Calculated properties

When a surface O atom (bonded to Zn and Ga, and to Si of the adsorbate; 0.5 Å below the adsorbate-free surface's top heavy atom) beside intact adsorbed SiH2(NEt2)2 on InGaZnO$_4$ (amorphous, 6.9 surface OH per nm²) (coverage = 0.43/nm2) is calculated with PBEsol ΔSCF on r²SCAN+rVV10 geometries (remark: its lab check passed, but had no case like this; one small patch, and a learned potential made the glass; the surface is metastable, as it has a lower form; at best metastable, as a reacted form is lower; a bond of the surface opens), the O 1s BE (vs. E$_{vac}$ of the adsorbate-free surface, one-point calibration to experiment) is 535.53 eV and the O 1s CLS relative to the substrate component is 0.89 eV.

When an O atom (in HO2; bonded to H and O) of reacted O2 (turned into HO2 (with H from the slab, on Si)) on α-cristobalite SiO$_2$(101) slab with Si-H coverage of 4.9/nm² (coverage = 0.61/nm2) is calculated with r²SCAN ΔSCF on r²SCAN+rVV10 geometries (remark: its lab check passed, but had no case like this; other products may be lower; less sure, as electrons probably drifted into a level that the hole pulls down), the O 1s BE (vs. E$_{vac}$ of the adsorbate-free surface, one-point calibration to experiment) is 539.75 eV, the O 1s CLS relative to the substrate component is 2.02 eV and the screening component of the substrate-referenced oxygen 1s binding-energy shift is 0.24 eV.

When an O atom (bonded to Mo, and to Ga of the surface) of intact adsorbed MoO2Cl2 on bare β-Ga2O3(010) (coverage 0.73 per nm²) is calculated with r²SCAN ΔSCF on r²SCAN+rVV10 geometries (remark: its lab check passed, but had no case like this; the surface is metastable, as it has a lower form; at best metastable, as a reacted form is lower; less sure, as electrons probably drifted into a level that the hole pulls down), the O 1s BE (vs. E$_{vac}$ of the adsorbate-free surface, one-point calibration to experiment) is 536.91 eV, the O 1s CLS relative to the substrate component is 0.57 eV and the screening component of the substrate-referenced oxygen 1s binding-energy shift is -0.57 eV.

We ran PBEsol ΔSCF on r²SCAN+rVV10 geometries on a surface O atom (bonded to H and Sn, and to Ga of the adsorbate; donating an H bond to O; 0.1 Å above the adsorbate-free surface's top heavy atom) beside the adsorbed product of the step O-GaEt2* + H2O → O-GaEt(OH)* + C2H6 (earlier: GaEt3 binds at O-H and loses Et as C2H6) on hydroxylated rutile SnO$_2$(110) (OH_t 4.7 nm⁻², OH_br 4.7 nm⁻²) (coverage = 0.78/nm2) (remark: its lab check passed, but had no case like this; the product may have lower forms) and found that its O 1s BE (vs. E$_{vac}$ of the adsorbate-free surface, one-point calibration to experiment) is 537.32 eV and its O 1s CLS relative to the substrate component is 1.38 eV.

When a surface O atom (bonded to 2 Hf; accepting an H bond from O; level with the adsorbate-free surface's top heavy atom) beside intact adsorbed H2O2 on bare monoclinic HfO2(001) (coverage 0.95 per nm²) is calculated with PBEsol ΔSCF on r²SCAN+rVV10 geometries (remark: its lab check passed, but had no case like this; the surface is metastable, as it has a lower form; at best metastable, as a reacted form is lower; a bond of the surface opens), the O 1s BE (vs. E$_{vac}$ of the adsorbate-free surface, one-point calibration to experiment) is 535.58 eV and the O 1s CLS relative to the substrate component is -0.60 eV.

When an O atom (bonded to 2 Si of the surface; one of 2 alike) of reacted RuO4 (split into ClO2Ru (with Cl from the slab, on Si) and 2 × O (on Si)) on Si(111) with a full monolayer of Cl, one bound to each top Si atom (coverage = 0.87/nm2) is calculated with r²SCAN ΔSCF on r²SCAN+rVV10 geometries (remark: its lab check passed, but had no case like this; other products may be lower), the O 1s BE (vs. E$_{vac}$ of the adsorbate-free surface, one-point calibration to experiment) is 536.69 eV.

When an O atom (in C5O5W; bonded to C) of the adsorbed product of the step W(CO)6 → W(CO)5* + CO* on bare, unpassivated (100) TiN (coverage = 0.86/nm2) is calculated with PBEsol ΔSCF on r²SCAN+rVV10 geometries (remark: its lab check passed, but had no case like this; the program warned about the relaxation's electronic state; the product may have lower forms; a charge-transfer final state, so the main line may lie higher), the O 1s binding energy (referenced to the Fermi level, calibrated to one measured line) is 532.61 eV.

When an O atom (in C7H12HfNO; bonded to H and Hf, and to Ta of the surface) of the adsorbed product of the step O-Hf(C5H5)(NMe2)2* + H2O → O-Hf(C5H5)(NMe2)(OH)* + HNMe2 (earlier: HfCp(NMe2)3 binds at O-H and loses NMe2 as HNMe2) on Ta$_2$O$_5$ (amorphous, 4.7 surface OH per nm²) (coverage = 0.79/nm2) is calculated with HSE06 ΔSCF on r²SCAN+rVV10 geometries (remark: its lab check passed, but had no case like this; one small patch, and a learned potential made the glass; the surface is metastable, as it has a lower form; the product may have lower forms), the O 1s BE (vs. E$_{vac}$ of the adsorbate-free surface, one-point calibration to experiment) is 536.80 eV and the O 1s CLS relative to the substrate component is 1.48 eV.

We ran PBEsol ΔSCF on r²SCAN+rVV10 geometries on a surface O atom (bonded to Ge, and to Mg of the adsorbate; level with the adsorbate-free surface's top heavy atom) beside the adsorbed product of the step O-H* + MgCp2 → O-Mg(C5H5)* + CpH on Ge(100)-(2×1), with one OH and one H on each dimer, and every OH on the same side of the row (coverage 0.78 per nm²) (remark: its lab check passed, but had no case like this; the product may have lower forms) and found that its O 1s BE (vs. E$_{vac}$ of the adsorbate-free surface, one-point calibration to experiment) is 533.91 eV.

When an O atom (bonded to C and Hf, and to Al of the surface) of intact adsorbed Hf(OEt)4 on amorphous Al2O3 with 7.2 OH per nm² (coverage 0.45 per nm²) is calculated with HSE06 ΔSCF on r²SCAN+rVV10 geometries (remark: its lab check passed, but had no case like this; one small patch, and a learned potential made the glass; the surface is metastable, as it has a lower form; a bond of the surface opens), the O 1s BE (vs. E$_{vac}$ of the adsorbate-free surface, one-point calibration to experiment) is 536.18 eV and the O 1s CLS relative to the substrate component is 0.19 eV.

When an O atom (bonded to 1 Si at 1.86 Å, 2 Hf at 2.19 to 2.43 Å and 2 Ti at 2.42 to 2.43 Å; bonded to the added Si; 1.3 Å outside the electrode's outer plane that the polarization points towards) at Si on Ti's site (in the electrode's outer plane that the polarization points towards) in a stack of TiN(111)/orthorhombic Hf$_{0.5}$Zr$_{0.5}$O$_2$/TiN(111) stack with 5.6 additional O atoms per nm² is calculated with PBEsol ΔSCF on r²SCAN geometries (remark: atoms' shifts narrowly missed their lab check; one small model of the interface; the oxide has a head-to-head domain wall; the oxide's binding energies are probably too high), the O 1s BE (vs. E$_F$, calibrated to one measured line) is 532.15 eV.

When a surface O atom (bonded to H and 2 Zn; 1.8 Å below the adsorbate-free surface's top heavy atom) beside reacted HCl (split into Cl (on Zn) and H (on O)) on ZnO(10$\bar{1}$0) (wurtzite), fluorinated, 11.9 F per square nanometre (coverage = 0.75/nm2) is calculated with HSE06 ΔSCF on r²SCAN+rVV10 geometries (remark: its lab check passed, but had no case like this; the surface is metastable, as it has a lower form; other products may be lower), the O 1s BE (vs. E$_{vac}$ of the adsorbate-free surface, one-point calibration to experiment) is 539.24 eV and the O 1s CLS relative to the substrate component is 1.99 eV.

When a surface O atom (bonded to H and Ti, and to Hf of the adsorbate; 0.3 Å above the adsorbate-free surface's top heavy atom) beside intact adsorbed HfF4 on hydroxyl-covered anatase TiO$_2$(001) with a terminal OH density of 4.7 × 10¹⁴ cm⁻² (coverage = 0.78/nm2) is calculated with HSE06 ΔSCF on r²SCAN+rVV10 geometries (remark: its lab check passed, but had no case like this; the real surface's full reconstruction is left out), the O 1s BE (vs. E$_{vac}$ of the adsorbate-free surface, one-point calibration to experiment) is 537.43 eV and the O 1s CLS relative to the substrate component is 1.67 eV.

We ran r²SCAN ΔSCF on r²SCAN+rVV10 geometries on a surface O atom (bonded to 3 In; accepting an H bond from N; 0.5 Å below the adsorbate-free surface's top heavy atom) beside reacted Hf(NMe2)4 (turned into C8H25HfN4 (with H from the slab, on In and O)) on hydroxylated bixbyite In2O3(111), with 3.4 bridging OH per nm² (coverage 0.56 per nm²) (remark: its lab check passed, but had no case like this; other products may be lower) and found that its O 1s BE (vs. E$_{vac}$ of the adsorbate-free surface, one-point calibration to experiment) is 533.55 eV, its O 1s CLS relative to the substrate component is -0.32 eV, its initial-state contribution to the substrate-referenced oxygen 1s binding-energy shift is -0.37 eV and its screening component of the substrate-referenced oxygen 1s binding-energy shift is 0.05 eV.

When a surface O atom (bonded to 2 H and Al; donating an H bond to F, donating an H bond to O; 0.1 Å above the adsorbate-free surface's top heavy atom) beside intact adsorbed WF6 on AlN(10-10), with one OH on each top Al and one H on each top N (coverage 1.08 per nm²) is calculated with HSE06 ΔSCF on r²SCAN+rVV10 geometries (remark: its lab check passed, but had no case like this; the surface is metastable, as it has a lower form; partly dissociated, with a bond stretched by over 18%; at best metastable, as a reacted form is lower; a bond of the surface opens), the O 1s BE (vs. E$_{vac}$ of the adsorbate-free surface, one-point calibration to experiment) is 538.71 eV.

When an O atom (in ClMoO2; bonded to Mo, and to In of the surface; one of 2 alike) of the adsorbed product of the step MoO2Cl2 → MoO2Cl* + Cl* on bare InAs(110) (coverage 0.64 per nm²) is calculated with HSE06 ΔSCF on r²SCAN+rVV10 geometries (remark: its lab check passed, but had no case like this; the product may have lower forms; less sure, as electrons probably drifted into a level that the hole pulls down), the O 1s BE (vs. E$_{vac}$ of the adsorbate-free surface, one-point calibration to experiment) is 535.77 eV.

When an O atom (bonded to C and Al, and to Zr of the surface) of intact adsorbed AlMe2(OiPr) on clean ($\bar{1}$11) face of ZrO$_2$ in the monoclinic phase (coverage = 0.75/nm2) is calculated with PBEsol ΔSCF on r²SCAN+rVV10 geometries (remark: its lab check passed, but had no case like this), the O 1s BE (vs. E$_{vac}$ of the adsorbate-free surface, one-point calibration to experiment) is 536.96 eV and the O 1s CLS relative to the substrate component is 1.62 eV.

When an O atom (in C5HF6O2; bonded to C, and to Y of the surface; one of 2 alike) of reacted hexafluoroacetylacetone (enol) (split into C5HF6O2 (on Y) and H (on O)) on (111) facet of Y$_2$O$_3$ in the bixbyite structure, hydroxylated to 3.1 bridging OH per nm² (coverage = 0.52/nm2) is calculated with HSE06 ΔSCF on r²SCAN+rVV10 geometries (remark: its lab check passed, but had no case like this; other products may be lower; less sure, as electrons probably drifted into a level that the hole pulls down), the O 1s BE (vs. E$_{vac}$ of the adsorbate-free surface, one-point calibration to experiment) is 536.20 eV and the O 1s CLS relative to the substrate component is 3.39 eV.

We ran RPBE ΔSCF on r²SCAN+rVV10 geometries on an O atom (bonded to W, and to Rh of the surface) of intact adsorbed WOCl4 on uncovered (111) face of rhodium (coverage = 1.01/nm2) (remark: its lab check passed, but had no case like this; partly dissociated, with a bond stretched by over 18%; at best metastable, as a reacted form is lower) and found that its O 1s binding energy (referenced to the Fermi level, calibrated to one measured line) is 530.55 eV.

We ran r²SCAN ΔSCF on r²SCAN+rVV10 geometries on an O atom (bonded to H and C; donating an H bond to O) of intact adsorbed hexafluoroacetylacetone (enol) on bare, unpassivated (110) In$_{0.5}$Ga$_{0.5}$As (coverage = 0.69/nm2) (remark: its lab check passed, but had no case like this; the alloy is an ordered stand-in) and found that its O 1s BE (vs. E$_{vac}$ of the adsorbate-free surface, one-point calibration to experiment) is 537.32 eV.

When an O atom (bonded to 1 Si at 1.64 Å and 2 Hf at 2.08 to 2.20 Å; bonded to the added Si; 4.3 Å into the amorphous HfO2 from the electrode's outer plane) at Si on Hf's site (3.0 Å into the amorphous HfO2 from the electrode's outer plane) in a stack of sandwich of non-crystalline HfO$_2$ between TaN(001) slabs (oxygen content raised by 4.8 atoms per nm²) is calculated with PBEsol ΔSCF on r²SCAN geometries (remark: atoms' shifts narrowly missed their lab check; one small model of the interface; the stack has a lower, rebuilt form; includes a wider rearrangement of the stack; the oxide's binding energies are probably too high), the O 1s BE (vs. E$_F$, calibrated to one measured line) is 531.86 eV.

When a surface O atom (bonded to 3 Mo, and to W of the adsorbate; 0.2 Å above the adsorbate-free surface's top heavy atom) beside intact adsorbed WCl5 on Mo(110), with half a layer of O in threefold hollows (2×1) (coverage 0.89 per nm²) is calculated with RPBE ΔSCF on r²SCAN+rVV10 geometries (remark: its lab check passed, but had no case like this; partly dissociated, with a bond stretched by over 18%; at best metastable, as a reacted form is lower; may include a change of magnetic state), the O 1s binding energy (referenced to the Fermi level, calibrated to one measured line) is 531.07 eV.

We ran HSE06 ΔSCF on r²SCAN+rVV10 geometries on a surface O atom (bonded to 2 La, and to Ti of the adsorbate; level with the adsorbate-free surface's top heavy atom; one of 2 alike) beside the adsorbed product of the step O-H* + O-Ti(NMe2)3* → (O)2Ti(NMe2)2* + HNMe2 (earlier: Ti(NMe2)4 binds at O-H and loses NMe2 as HNMe2) on hydroxylated hexagonal La2O3(0001), with 10.0 OH per nm² (coverage 0.83 per nm²) (remark: its lab check passed, but had no case like this; one of several forms of this termination; the surface is metastable, as it has a lower form; the product may have lower forms; a little less sure, as it converged slowly) and found that its O 1s BE (vs. E$_{vac}$ of the adsorbate-free surface, one-point calibration to experiment) is 533.11 eV.

When an O atom (bonded to 1 Hf at 1.97 Å and 2 Mo at 2.00 to 2.08 Å; 4.1 Å from the defect's centre; 1.2 Å outside the electrode's outer plane) at Al on Hf's site (3.3 Å into the monoclinic HfO2(010) from the electrode's outer plane) in a stack of Mo(110)/monoclinic HfO$_2$(010)/Mo(110) with an excess of 5.6 O atoms nm⁻² is calculated with LAK ΔSCF on r²SCAN geometries (remark: atoms' shifts narrowly missed their lab check; one small model of the interface; atoms move off their sites; the oxide's binding energies are probably too high), the O 1s BE (vs. E$_F$, calibrated to one measured line) is 530.74 eV.